Q: What does optB88-vdW//rev-vdW-DF2 give for the reaction CH3CHOH* → CH3CHO* + H* on Ru(0001) (remark: the same calculation in rev-vdW-DF2 missed its lab check)?
A: The activation barrier from the adsorbed reactant is 0.76 eV.

Q: What does rev-vdW-DF2 give for the reaction CH2CH* → CH2* + CH* on Mo(110) (remark: this method missed its lab check; the barrier may be far too high, as the path may not begin at the reactant's lowest pose; only an estimate, as no saddle converged)?
A: The activation barrier from the adsorbed reactant is 0.94 eV.